First-principles data

r2SCAN+U run on monoclinic Sr2FeAs2O6 (space group C2/m, monoclinic) finished: magnetization = 0.30 T
r2SCAN+U run on monoclinic Sr2CaNpO6 (space group P21/c, monoclinic) finished: magnetization = 0.077 T
r2SCAN+rVV10 run on Na2PaSnTe4 (space group P2/m) finished: magnetization = 0.045 T
DFT-r2SCAN run on monoclinic TlPu(AsO4)2 (space group C2/m, monoclinic) finished: magnetization = 0.17 T
DFT-r2SCAN run on tetragonal SrEuGe2N4 (space group I-4, tetragonal) finished: magnetization = 0.72 T
DFT-r2SCAN run on monoclinic Na3Sr2PdO6 (space group C2/m, monoclinic) finished: magnetization = 0.069 T, spin polarisation at the Fermi level = -100 %
DFT-r2SCAN run on PbPuV2O8 (space group C2/m) finished: magnetization = 0.24 T
r2SCAN+U run on monoclinic CaMo3(BO3)4 (space group C2, monoclinic) finished: magnetization = 0.43 T